Computed values

At the ωB97M-V//ωB97X-D3(BJ) level, gas-phase decomposition of the Co(CO)2(NO)(PH3)⁻ anion to NO⁻ and neutral Co(CO)2(PH3) (remark: not checked against measurements; spin-contaminated) shows a D(0 K) of 2.31 eV. According to ωB97M-V//ωB97X-D3(BJ), the gas-phase dissociation WCp(CO)2(NO)⁺ → WCp(CO)(NO) + CO⁺ (remark: not checked against measurements; a ground state's spin is unsure) has a D(0 K) of 9.27 eV. According to ωB97M-V//ωB97X-D3(BJ), the gas-phase dissociation CuCp(OH2)⁻ (in loosely held pieces) → CuCp⁻ + H2O (remark: not checked against measurements; a structure keeps a stray imaginary mode) has a D(0 K) of 0.37 eV. At the ωB97M-V//ωB97X-D3(BJ) level, the gas-phase dissociation In(acac)⁺ → In⁺ + acac (acac: acetylacetonato) (remark: not checked against measurements) shows a D(0 K) of 1.79 eV. At the ωB97M-V//ωB97X-D3(BJ) level, the reaction TaHF2⁺(g) → TaF2⁺(g) + H(g) (remark: not checked against measurements) shows a D(0 K) of 3.12 eV. According to ωB97M-V//ωB97X-D3(BJ), the gas-phase dissociation InMe(SMe)⁺ → In(SMe)⁺ + CH3 (remark: not checked against measurements) has a D(0 K) of 2.45 eV. According to ωB97M-V//ωB97X-D3(BJ), the gas-phase dissociation AlMeCl2⁺ → AlCl2⁺ + CH3 (remark: not checked against measurements) has a D(0 K) of 1.16 eV. According to ωB97M-V//ωB97X-D3(BJ), the gas-phase dissociation AsHMe⁻ → AsH + CH3⁻ (remark: not checked against measurements) has a D(0 K) of 3.34 eV. According to ωB97M-V//ωB97X-D3(BJ), the gas-phase dissociation TeH(NMe2)⁺ → TeH + NMe2⁺ (remark: not checked against measurements; a ground state's spin is unsure; the ion is taken intact, though it has a lower isomer) has a D(0 K) of 2.90 eV. According to ωB97M-V//ωB97X-D3(BJ), the gas-phase dissociation FeCpH(CO)2⁻ → FeCp(CO)2 + H⁻ (remark: not checked against measurements; the double hybrid and the other functionals disagree) has a D(0 K) of 1.97 eV. At the ωB97M-V//ωB97X-D3(BJ) level, the gas-phase fragmentation [Ni(CO)3(N2)]⁺ → [Ni(CO)2(N2)]⁺ + CO (remark: not checked against measurements; far from the other functionals; the double hybrid and the other functionals disagree) shows a D(0 K) of 0.79 eV. According to ωB97M-V//ωB97X-D3(BJ), the gas-phase dissociation SiFClBr2⁻ → SiFBr2⁻ + Cl (remark: not checked against measurements) has a D(0 K) of 2.65 eV. According to ωB97M-V//ωB97X-D3(BJ), the gas-phase dissociation SnH3(iPr)⁺ (in loosely held pieces) → SnH2(iPr)⁺ + H (remark: not checked against measurements) has a D(0 K) of 1.76 eV. According to ωB97M-V//ωB97X-D3(BJ), the reaction RuF2(NH2)⁺(g) → RuF(NH2)⁺(g) + F(g) (remark: not checked against measurements) has a D(0 K) of 3.73 eV. According to ωB97M-V//ωB97X-D3(BJ), the gas-phase dissociation MnCl(CO)5⁺ → MnCl(CO)4 + CO⁺ (remark: not checked against measurements; the double hybrid and the other functionals disagree; a ground state's spin is unsure) has a D(0 K) of 7.05 eV. At the ωB97M-V//ωB97X-D3(BJ) level, the gas-phase dissociation Zr(OMe)4(CO)⁺ → Zr(OMe)4 + CO⁺ (remark: not checked against measurements) shows a D(0 K) of 5.70 eV. At the ωB97M-V//ωB97X-D3(BJ) level, the gas-phase dissociation AlCl(NHMe)⁻ → AlCl + NHMe⁻ (remark: not checked against measurements) shows a D(0 K) of 3.40 eV. At the ωB97M-V//ωB97X-D3(BJ) level, the reaction SiHF2I⁺(g) → SiF2I⁺(g) + H(g) (remark: not checked against measurements) shows a D(0 K) of 2.08 eV. At the ωB97M-V//ωB97X-D3(BJ) level, the gas-phase fragmentation [SiCl(OH)2]⁺ → [SiCl(OH)]⁺ + OH (remark: not checked against measurements) shows a D(0 K) of 5.67 eV. At the ωB97M-V//ωB97X-D3(BJ) level, gas-phase fragmentation of the RuHCl3⁻ anion to RuCl3⁻ and atomic hydrogen (remark: not checked against measurements; a ground state's spin is unsure) shows a D(0 K) of 1.99 eV. According to ωB97M-V//ωB97X-D3(BJ), the gas-phase dissociation TiCpBr2⁺ → TiCpBr + Br⁺ (remark: not checked against measurements) has a D(0 K) of 7.44 eV. At the ωB97M-V//ωB97X-D3(BJ) level, the gas-phase dissociation BCl2I⁻ → BCl2⁻ + I (remark: not checked against measurements) shows a D(0 K) of 2.71 eV. At the ωB97M-V//ωB97X-D3(BJ) level, the gas-phase dissociation SiBr(OMe)⁺ → Si(OMe)⁺ + Br (remark: not checked against measurements) shows a D(0 K) of 0.99 eV. At the ωB97M-V//ωB97X-D3(BJ) level, the gas-phase dissociation ZnH(NHtBu)⁺ → Zn(NHtBu) + H⁺ (remark: not checked against measurements) shows a D(0 K) of 9.14 eV.